DFT results

Crystal	Space group	Method	σ<sub>abs</sub>/V for a small spherical nanoparticle in water at λ = 400–700 nm [μm²/μm³]	σ<sub>abs</sub>/V for a small spherical nanoparticle in water at λ = 700–1350 nm [μm²/μm³]
Ga<sub>3</sub>CoSc<sub>8</sub>	#186	r2SCAN	15	4.1
Ga<sub>3</sub>InPt<sub>4</sub>Ca<sub>2</sub>	#115	r2SCAN	26	4.7
Ga<sub>2</sub>In<sub>2</sub>Pt<sub>4</sub>Ba<sub>3</sub>	#164	r2SCAN	25	7.2
InCu<sub>2</sub>RuSc<sub>4</sub>	#166	r2SCAN	17	9.0
AlGa<sub>4</sub>Rh	#140	r2SCAN	9.2	4.9
Pd<sub>5</sub>ScP	#123	r2SCAN	14	2.6
RhNb<sub>4</sub>Ta<sub>3</sub>	#123	r2SCAN	15	3.1
AlSc<sub>3</sub>C<sub>4</sub>	#71	r2SCAN	19	7.2
RhCoVGe	#119	r2SCAN	8.4	3.7
GaCuBaGe<sub>2</sub>	#119	r2SCAN	13	6.1
BiPd<sub>4</sub>Mg<sub>2</sub>Sb	#166	r2SCAN	15	8.6
Sr3Ag4In4	Immm	r2SCAN	20	6.2
CuTi<sub>8</sub>C<sub>4</sub>	#12	r2SCAN	15	6.1
Ga<sub>2</sub>Pd<sub>2</sub>Sc	#59	r2SCAN	21	5.8
InCd<sub>2</sub>Ca<sub>3</sub>	#65	r2SCAN	28	8.6
In<sub>2</sub>Ir<sub>3</sub>La<sub>5</sub>	#199	r2SCAN	13	7.0